Computed values

Ag replacing Zn (12-fold site) in BaSi₂Zn₆ in P4/mmm, no. 123 (site fraction 1/24) was studied in r2SCAN+D4, where its substitutional energy equals -0.38 eV.
AlAsO₄(100) surface in P2₁, no. 4 (13.3 Å thick film) was studied in r2SCAN+D4 (remark: doubtful: a missing or small moment may come from starting with too little spin, or none), where its workfunction equals 7.52 eV.
Within r²SCAN, CNi₃ in P6₃22, no. 182 is found to have a unit cell dimension a of 4.541 Å and a lattice parameter c of 4.279 Å.
Within HSE06, CoPt₅(010) surface in Cmmm, no. 65 (11.6 Å thick film) is found to have a calculated band gap of 0.00 eV.
MgPdY(001) surface in Pnma, no. 62 (17.1 Å thick film) was studied in HSE06, where its workfunction equals 3.05 eV.
P replacing Te (site 6 of 6) in Cd₃Hg₂Te₆Zn in P1, no. 1 (site fraction 1/18) was studied in PBEsol, where its calculated ε(lowest unoccupied) − ε(highest occupied) equals 0.000 eV and its calculated largest energy gap near the Fermi level equals 0.276 eV.
Within HSE06, the (110) surface of V3Ir in Fm-3m (8.4 Å film) (remark: doubtful: it includes the strain energy of another functional's geometry) is found to have a γ_surf of 3.18 J/m^2.
Within LDA, an isolated sheet of SSb₂Te₂ in R-3m, no. 166 (1-layer) is found to have an electron affinity of 4.45 eV.
Within PBEsol, Al₃Au₃S₅Se in Cm, no. 8 is found to have a polycrystalline transverse sound velocity of 2.106 km/s and an elastic Debye temperature θD of 261.3 K.
Within r²SCAN, In replacing Pd in Ga₄Pd₃Pt in R3, no. 146 (site fraction 1/12) is found to have a unit cell dimension a of 6.999 Å, a lattice parameter c of 8.534 Å, a mean dopant–neighbour distance over the 13 closest atoms of 2.899 Å and a lattice volume change on a per-atom basis of 2.163 %.
S₂SeZn₃(110) surface in Cmc2₁, no. 36 (11.3 Å thick film) was studied in PBEsol+D3(BJ), where its calculated minimum vertical band gap equals 2.160 eV.
Au replacing Rh in Al₃CoCuRh in C2, no. 5 (site fraction 1/4) was studied in r²SCAN, where its unit cell dimension a equals 4.195 Å, its unit-cell edge length b equals 12.62 Å, its lattice parameter c equals 2.886 Å, its mean dopant–neighbour distance over the 14 closest atoms equals 2.764 Å and its lattice volume change on a per-atom basis equals 1.762 %.
A neutral Ag vacancy defect (next to 3 S and 1 Se) in Ag₂S₂SeTe in Cc, no. 9 (periodic cell with 48 atoms) was studied in mTASK, where its calculated largest energy gap near the Fermi level equals 1.972 eV and its calculated ε(lowest unoccupied) − ε(highest occupied) equals 0.000 eV.
Nb replacing vanadium (site 1 of 4) in F₃O₃V₂ in P1, no. 1 (site fraction 1/12) was studied in SOGGA (remark: doubtful: it includes the strain energy of another functional's geometry), where its substitutional energy equals -1.11 eV.
Ag3LaGa2O6 in C2/m was studied in PBEsol, where its V/N equals 13.8 A^3/atom.
BaO₄W(001) surface in P2₁/m, no. 11 (21.8 Å thick film) was studied in HSE06, where its calculated minimum vertical band gap equals 3.904 eV.
Within r²SCAN, a neutral Nb vacancy defect (next to 12 Nb and 2 Ru) in Nb₄Ru in P-1, no. 2 (periodic cell with 35 atoms) is found to have an average outward displacement of the defect's nearest neighbors of -0.033 Å and a greatest distance moved by any host atom of 0.179 Å.
Hf substituting for Zr (14-fold site) in Zr9Mo4O3 in P63/mmc (1 in 18) was studied in WC (remark: doubtful: it includes the strain energy of another functional's geometry), where its substitutional energy equals -0.04 eV.
NiPSc(001) surface in Pnma, no. 62 (10.5 Å thick film) was studied in PBEsol, where its N(E) within ~0.2 eV of EF equals 0.551 states/eV per atom.
Within v2-sregTM, Mn₂Ni₇Pt₂ in C2/m, no. 12 is found to have a magnetic moment per atom of 1.15 μ_B/atom.
Within HSE06, AlCu₂InS₂Se₂ in C2, no. 5 is found to have a unit cell dimension a of 7.884 Å, a unit-cell edge length b of 11.10 Å, a lattice parameter c of 5.594 Å, a mass density of 4.707 g/cm3, a ⟨dNN⟩ of 2.350 Å and a mean In–neighbor distance (4 nearest neighbors) of 2.533 Å.
Bi3SbGa2Te9 in Cm was studied in optB88-vdW (remark: doubtful: the gap is so narrow that the bands may be inverted), where its hole conductivity effective mass (directional harmonic mean) equals 0.398 mₑ.
AsGaInSb(010) surface in Cm, no. 8 (8.6 Å thick film) was studied in r²SCAN, where its calculated minimum vertical band gap equals 1.251 eV.
N replacing O (next to 1 P) in H₂MnO₅P in C2/c, no. 15 (site fraction 1/20) was studied in HSE12 (remark: not the ground state), where its calculated largest energy gap near the Fermi level equals 3.085 eV, its calculated ε(lowest unoccupied) − ε(highest occupied) equals 3.085 eV, its total magnetic moment per cell equals 15 μB and its largest single-site spin moment (m_max) equals 3.505 μB.
Within HISS, the (110) surface of Hf2FeIn in P4/mmm (10.7 Å film) is found to have a N(E) within ~0.2 eV of EF of 0.467 states/eV per atom.
Within rVV10, Tl replacing Ge in GeSb₂Te₄ in R3m, no. 160 (site fraction 1/4) is found to have a substitutional energy of 0.11 eV.
A neutral Al antisite on the Pt site in Al₄Ni₃Pt in I4/mmm, no. 139 (vs. pure elements, 32 atoms/cell) was studied in PET-OMAD-S (machine-learned potential), where its formation energy equals 2.37 eV.
Ag₆CaLa₂(10-10) surface in P6/mmm, no. 191 (21.4 Å thick film) was studied in HSE06 (remark: doubtful: it includes the strain energy of another functional's geometry), where its γ_surf equals 0.87 J/m^2.
NiAs-type CoS(10-10) surface in P6₃/mmc, no. 194 (8.6 Å thick film) was studied in HSE06, where its workfunction equals 5.20 eV. Measurements on CoS (P63/mmc) find a work function of 4.21 eV (powder, UPS).
Cu₂Hf₃Rh in P4/mmm, no. 123 was studied in mBEEF, where its N(E) within ~0.2 eV of EF equals 1.028 states/eV per atom.
A neutral Ca vacancy in Ca2Mg5As3N2 in I4/mmm (24-atom cell) was studied in r²SCAN, where its greatest distance moved by any host atom equals 0.101 Å.
Within r²SCAN, HfN₄Sc₅ in C2/m, no. 12 is found to have a unit cell dimension a of 13.91 Å, a unit-cell edge length b of 3.211 Å, a lattice parameter c of 6.457 Å, a mass density of 5.437 g/cm3, a ⟨dNN⟩ of 2.220 Å and a β (conventional cell) of 103.4 deg.